DFT results

According to r2SCAN+rVV10, Tl2GaAlTe4 (space group I-42m, #121) has a calculated band gap of 0.83 eV.
According to HSE06+D3, K2O (space group P-3m1, #164) has a calculated band gap of 2.72 eV.
According to hybrid DFT (HSE06), GaSbO4 (space group I41md, #109) has a calculated band gap of 2.84 eV.
According to hybrid DFT (HSE06), MgP8Te (space group P21/m, #11) has a calculated band gap of 0.88 eV.